Calculated properties

Formula & Case & Theory & Remark & Fermi level above the amorphous In$_2$O$_3$ VBM at which charge states 0 and -1 have equal formation energy [eV] \\
\hline
near-interfacial O_i defect in an a-HfO$_2$/a-In$_2$O$_3$ stack & 2.4 Å into the amorphous HfO2 from interface 1, bonded to 1 Hf + 2 O at charge +2, bonded to 2 Hf + 2 In at charge -2 & DFT (r2SCAN) & one site in one model; a metastable level in HSE06; the defect moves or rebonds away from this site; the same calculation in HSE06 missed its lab check & 0.98 \\